Calculated properties

formula & space group & method & result \\
\hline
Ti2CrIr & P4/mmm & r2SCAN meta-GGA & N_3d(EF) of Ti in states/(eV·Ti atom) 0.42; N_3d(EF) of Cr in states/(eV·Cr atom) 0.70; N_5d(EF) of Ir in states/(eV·Ir atom) 0.086 \\
PdPtAl & P6_3/mmc & r2SCAN meta-GGA & N_4d(EF) of Pd in states/(eV·Pd atom) 0.15; N_5d(EF) of Pt in states/(eV·Pt atom) 0.18; N_3p(EF) of Al in states/(eV·Al atom) 0.19 \\